DFT results

Compound & Symmetry & System & Method & Remark & Energy relative to the Pm ordering with 67% unlike pairs [meV/atom] \\
\hline
ordered Ag₄Al₁.₅Ga₁.₅ & Pm, no. 6 & Pm order with 29% unlike pairs & LDA & doubtful: it includes the strain energy of another functional's geometry & -4.963 \\
InGa2NAsP & Cm & - & rMS-RPBEl & doubtful: it includes the strain energy of another functional's geometry & 5.025 \\